First-principles data

When V3Au2 in I4/mmm is calculated with PBEsol, the bulk modulus K is 195 GPa.
We ran LDA on neutral H in an interstitial position (H_i) in Sn3Ge3Se2Te4 in P1, #1 (24-atom supercell, elemental reference states) (remark: doubtful: it includes the strain energy of another functional's geometry) and found that its defect formation enthalpy ΔH_f is 0.9 eV.
We ran SevenNet-0 (machine-learned potential) on a neutral Hf vacancy (V_Hf) in Hf6C in P-31m, #162 (28-atom cell, C-rich growth conditions) and found that its defect formation enthalpy ΔH_f is 2.3 eV.
When MgScHfFe in P4mm, #99 is calculated with r2SCAN, the mean density of states in a window of roughly ±0.2 eV centred on E_F is 0.674 states/eV per atom and the average Fermi velocity is 3.800 10⁵ m/s.
We ran HSE06 on Au incorporated on the Ni sublattice (Au_Ni) in ordered PdNiGe0.5Si0.5 in P4mm, #99 (on 1 of 8 sublattice sites) and found that its mean density of states in a window of roughly ±0.4 eV centred on E_F is 0.219 states/eV per atom.
We ran PET-OMat-S (machine-learned potential) on Mn incorporated on the vanadium sublattice (Mn_V) in HfVGa in I4/mmm, #139 (on 1 of 10 sublattice sites) and found that its energy of substitution is 0.1 eV.
We ran r2SCAN on a neutral S vacancy (9-fold site) in Bi2OS2 in Cmc21 (30-atom cell) and found that its avg. 1NN radial relaxation around the defect (+ outward, − inward) is -0.026 Å and its maximum displacement of a host atom from its unrelaxed position is 0.442 Å.
When Co incorporated on the Al sublattice (Co_Al) in B20 PtAl (on 1 of 16 sublattice sites) is calculated with BEEF-vdW, the mean density of states in a window of roughly ±0.4 eV centred on E_F is 0.344 states/eV per atom, the degree of spin polarisation around E_F is -12.87 %, the net spin magnetic moment per cell is 2.401 μ_B and the largest single-site spin moment (m_max) is 1.864 μ_B.
When Se incorporated on the Bi sublattice (Se_Bi) in rhombohedral dibismuth tritelluride (Se doping level: 12.5%) is calculated with r2SCAN+rVV10, the a is 4.378 Å, the lattice parameter c is 31.14 Å, the ⟨d⟩ from the doped site to its 6 NNs is 3.254 Å and the relative change in volume per atom is -1.462 %.
When the neutral O self-interstitial (O_i) in fluorite uranous oxide (24-atom cell, O-rich growth conditions) is calculated with SevenNet-0 (machine-learned potential), the defect formation enthalpy ΔH_f is -1.2 eV.
When a film, in (110) orientation, of Mg8La (~14 Å thick ({100} of the parent cubic lattice), outermost Mg replaced by Ca) is calculated with r2SCAN, the mean density of states in a window of roughly ±0.2 eV centred on E_F is 0.743 states/eV per atom.
We ran MACE-MPA-0 (machine-learned potential) on K2Pd3Te4 in Fmmm, #69 and found that its formation enthalpy is -0.6 eV per atom.
We ran r2SCAN on Hf incorporated on the Sc sublattice (Hf_Sc) (next to 2 In and 10 Sc) in Sc7In in Fm-3m, #225 (on 1 of 28 sublattice sites) and found that its a is 9.169 Å, its ⟨d⟩ from the doped site to its 12 NNs is 3.202 Å and its relative change in volume per atom is -0.507 %.
When Ba2CaRuO6 in Fm-3m, #225 is calculated with r2SCAN (remark: not the ground state), the formation enthalpy is -2.4 eV per atom.
When the (100) surface plane of Rb4OBr2 in I4/mmm, #139 (8.1 Å thick) is calculated with PBEsol+D3 (remark: doubtful: it includes the strain energy of another functional's geometry), the surface energy γ is 0.3 J/m^2.
When Ag incorporated on the Pd sublattice (Ag_Pd) in CdI2-type palladium ditelluride (on 1 of 9 sublattice sites) is calculated with r2SCAN+rVV10, the mean density of states in a window of roughly ±0.4 eV centred on E_F is 0.472 states/eV per atom.